When the O-S pair (interstitial O and interstitial S) in CuAl2 [I4/mcm] (θ phase structure, 96-site supercell) is calculated with PBEsol on rescaled r2SCAN geometries (remark: not checked against measurements; the lone S has another site of nearly the same energy; may not be converged with the k-mesh), the binding energy (most stable structure identified, positive for attraction and negative for repulsion) is 0.082 eV.
When an O atom (bonded to 1 In, 1 Ga and 2 Zn at 1.83 to 2.32 Å) in amorphous 2:1:2 indium-gallium-zinc oxide (pristine structure from quench run 7) is calculated with LAK on r2SCAN geometries (remark: such values missed their lab check; a learned potential made the glass), the oxygen-17 quadrupolar coupling C_Q is -3.61 MHz.
We ran DD-r2SCAN on a S-on-O substitution ($\mathrm{S_{O}}$) in ordered Hf$_{0.5}$Zr$_{0.5}$O$_{2}$ [No. 7] (O position, neighbour shell 2 Hf + 2 Zr averaging 2.19 Å, spin moment 1 μB at q = +5, 0 μB at q = +4, metastable at q = +4) (remark: it has rearranged away from the named sites; one charge is never the lowest (negative U); an unsure charge correction; a lower structure may be missing; such values missed their lab check) and found that its relaxation energy in charge state +5, from the equilibrium geometry of charge state +4 is 1.58 eV and its relaxation energy in charge state +4, from the equilibrium geometry of charge state +5 is 2.38 eV.
When diffusion of the pair of substitutional Mg and a vacancy on Si sites along the coincidence interface of tetragonal MoSi2(110) with Ti-terminated TiN(111) (matched at 4:9 surface cells, rotated by 0.1°, TiN strained by 0.9% and 0.6%) is calculated with PBEsol (remark: the same calculation in r2SCAN missed its lab check; an idealized interface), the E$_{m}$ along [$\bar{1}$11] is 2.09 eV, the in-plane hopping barrier perpendicular to [$\bar{1}$11] is 2.09 eV and the minimum migration barrier over directions, relative to the bulk value is 1.25 eV.
We ran HSE06 on r2SCAN geometries on an O atom (bonded to 3 In and 1 Ga; 2.69 Å from the defect) at an O vacancy holding two H (charge +2; as one H on metal and a hydroxyl; the missing O was bonded to 1 In and 2 Ga; nearest metals Ga at 1.8 Å, Ga at 2.0 Å, In at 2.6 Å, In at 3.3 Å and In at 3.3 Å) in amorphous In-Ga-O with In:Ga = 2:1 (remark: such values missed their lab check; a learned potential made the glass; includes a lasting rearrangement of the glass) and found that its oxygen-17 quadrupolar coupling C_Q is -1.73 MHz.
We ran r2SCAN on ZnO (P63mc) with Ti on 6.25% of the Zn sites (2.6×10²¹ cm⁻³) (periodic array of neutral dopants, at the undoped r2SCAN lattice, site symmetry m, no spin-orbit coupling) (remark: not checked against measurements; another form is close in energy, and other methods may prefer it) and found that its Ē(third-lowest majority-spin Ti d level, CB) − E$_{VBM}$ is 4.53 eV, its bottom of the third-lowest majority-spin Ti d level in the conduction band (above the valence band edge) is 4.06 eV, its top of the third-lowest majority-spin Ti d level in the conduction band (above the valence band edge) is 5.20 eV, its filling of the third-lowest conduction-band Ti d level (majority spin) is 0.0 % and its share on Ti of the third-lowest majority-spin Ti d level in the conduction band is 60 %.
We ran r2SCAN+rVV10 on the reaction Si-O + H2S → Si-SH + H-O of one molecule with one Si-O bond in Si$_{32}$P$_{4}$O$_{74}$ supercell representing PSG with Si/P = 8 (prior to exposure to the molecule, single site chosen for low TS energy: bond length 1.62 Å, attacked Si bound to 4 O, leaving O bound to 2 Si at 132° to the bond) (remark: the glass is a bond-switching model) and found that its atoms-in-molecules (AIM) charge on the Si undergoing attack is 3.27 e and its Bader effective charge of the departing O atom is -1.62 e.
We ran HSE06 on r2SCAN geometries on MgZnO2 (Pmc21) with Ce on 12.5% of the Zn sites (2.6×10²¹ cm⁻³) (ordered alloy, periodic array of neutral dopants, at the undoped r2SCAN lattice, no spin-orbit coupling) (remark: this method missed its lab check) and found that its ε$_{F}$ − ε$_{v}$ is 5.353 eV, its increase in the optical gap ΔE$_{g}$,opt is 1.535 eV, its electron optical effective mass is 0.582 m_0 and its bare plasma energy is 2.51 eV.